crystal & space group & case & functional & remark & result & experiment \\
\hline
Th$_{2}$Ge$_{2}$AsTe & P4/nmm & - & r2SCAN meta-GGA & - & D$_{calc}$ 8.72 g/cm3; decomposition energy ΔE$_{d}$ (compound minus competing phases) 85 meV/atom; cohesive energy per atom 5.15 eV atom⁻¹; total DOS at the Fermi energy 0.32 per eV per atom & - \\
La2HfN3 & P-3m1 & neutral N vacancy & r2SCAN meta-GGA & - & formation energy of a vacancy of the most electronegative species 3.55 eV; change in total cell magnetization due to one vacancy 0.00 μB & - \\
Nb$_{2}$MoBC$_{2}$ & Cmcm & - & r2SCAN meta-GGA & - & modulus of rigidity (G) 206 GPa; Young's modulus E 507 GPa & - \\
Ti$_{5}$Nb$_{3}$SnO & C222$_{1}$ & (331) surface & DFT (PBEsol) & - & E$_{surf}$ 2.02 J/m^2 & - \\
CdGeN2 & Pna21 & - & a fit to the RPA's screening (on r2SCAN's bands) & - & range-separation parameter of the model dielectric function 1.39 Å⁻¹ & - \\
Li4HgCdSn2S8 & P1 & - & HSE06 hybrid DFT & - & calculated lowest direct bandgap 2.99 eV; calculated band gap including spin-orbit coupling 2.98 eV & - \\
NaCaAsO$_{4}$ & Cmcm & - & r2SCAN+rVV10 & - & D$_{calc}$ 3.55 g/cm3; decomposition energy ΔE$_{d}$ (compound minus competing phases) 19 meV/atom; cohesive energy per atom 4.86 eV atom⁻¹ & - \\
Sc$_{4}$Ti$_{9}$C$_{11}$ & C2/m & - & r2SCAN meta-GGA & - & magnetization M 0.04 μ_B/atom & - \\
La2UO6 & Immm & - & r2SCAN meta-GGA & - & volume 14.1 Å^3/atom & - \\
KPt$_{2}$Hg$_{4}$ & P4/mmm & - & r2SCAN meta-GGA & - & volume 24.6 Å^3/atom & - \\
Pa4N5Te3 & P4/nmm & (001) surface & r2SCAN meta-GGA & - & E$_{surf}$ 0.07 J/m^2 & - \\
Zr$_{2}$As & Pnnm & (100) surface & r2SCAN+rVV10 & - & E$_{vac}$ − E$_{F}$ 4.34 eV & - \\
VCoP & Pnma & (101) surface & r2SCAN meta-GGA & - & E$_{surf}$ 2.50 J/m^2 & - \\
calcium ferrite-type CaAl2O4 & Pnma & (001) surface & r2SCAN meta-GGA & - & E$_{surf}$ 1.73 J/m^2 & - \\
Ta$_{2}$WB$_{2}$ & P4/mbm & - & r2SCAN meta-GGA & - & ΔH$_{f}$ -0.73 eV atom⁻¹ & - \\
NaMo3Se3 & Pnma & - & r2SCAN+rVV10 & - & elongation of the equilibrium crystal shape 3.8; flatness of the minimum-surface-energy crystal shape 1.29; percentage of total facet area from the dominant form in the equilibrium morphology 47 %; weighted surface energy of the Wulff shape 0.36 J/m^2; formation energy of a 5 nm nanoparticle -0.636 eV atom⁻¹; particle sphericity from the Wulff construction 0.72 & - \\
TlIn$_{2}$(BO$_{3}$)$_{3}$ & P-3c1 & (10-14) surface & band alignment in G0W0 (on r2SCAN's bands) & - & G₀W₀ ionisation potential (IP) 8.82 eV; G0W0 electron affinity of the most stable surface 4.64 eV & - \\
CsRbWMo$_{2}$Tc$_{3}$Sb$_{3}$Se$_{3}$ & P2$_{1}$/m & - & r2SCAN+rVV10 & - & volume 26.2 Å^3/atom & - \\
TbPt3H & R3m & - & r2SCAN meta-GGA & 4f moments left out & magnetization M 0.00 μ_B/atom & - \\
β-Mg$_{3}$As$_{2}$ & - & - & r2SCAN meta-GGA & - & ΔH$_{f}$ -0.77 eV atom⁻¹ & Mg3As2 (phase not stated): formation enthalpy = -371.5 kJ/mol (298 K) \\
MnGa$_{14}$SnAs$_{16}$ & I-42m & (312) surface & r2SCAN meta-GGA & perhaps lowered by a distortion & E$_{surf}$ 0.90 J/m^2 & - \\
Ti6AlGe & P-6m2 & - & r2SCAN meta-GGA & - & ΔH$_{f}$ -0.36 eV atom⁻¹ & - \\
CaCu2Se2 & P-3m1 & - & DD-RSH-CAM with spin-orbit coupling & - & calculated band-gap energy 2.32 eV & - \\
2H-SiC & P6$_{3}$mc & - & DFT (PBEsol) & - & hole self-trapping energy from the ab initio polaron equations 0.00 eV; self-trapped hole level depth from the polaron equations 0.00 eV; hole-polaron maximum atomic displacement Δτ$_{max}$ 0.00 angstrom; stabilisation energy for electron self-trapping in the polaron-equation approach 0.00 eV; self-trapped electron level depth (ab initio polaron equations) 0.00 eV; maximum ionic displacement upon electron self-trapping 0.000 angstrom & - \\
YGe3 & Cmcm & (010) surface & r2SCAN meta-GGA & - & E$_{surf}$ 1.00 J/m^2 & - \\
In2Ti5O11 & P21/m & - & r2SCAN+U+rVV10 & - & D$_{calc}$ 3.65 g/cm3; decomposition energy ΔE$_{d}$ (compound minus competing phases) 120 meV/atom & - \\
ZnAl(PO$_{4}$)F$_{2}$ & Pna2$_{1}$ & Ru$_\text{i}$ center & the study of a defect (r2SCAN, against HSE06's band edges) & - & E$_{f}$(defect) at E$_{F}$ = (E$_{V}$ + E$_{C}$)/2 for the most favorable chemical potentials 6.37 eV; ruthenium interstitial defect formation energy relative to the pure element, with the Fermi level at midgap 6.37 eV & - \\
AlIrTa2O8 & Cmm2 & (010) surface & r2SCAN meta-GGA & - & r²SCAN adsorption energy of CO -0.79 eV & - \\
Ca2MgMoO6 & P21/c & - & HSE06 hybrid DFT & - & calculated band-gap energy 3.94 eV & - \\
Hf$_{4}$C$_{3}$O & Pm-3m & - & r2SCAN meta-GGA & - & modulus of rigidity (G) 192 GPa; Young's modulus E 459 GPa & - \\
RbKLa2S4 & Pnma & - & HSE06 hybrid DFT & - & calculated lowest direct bandgap 3.51 eV & - \\
MgZnSi$_{2}$O$_{6}$ & R3 & - & r2SCAN meta-GGA & - & ΔH$_{f}$ -2.67 eV atom⁻¹ & - \\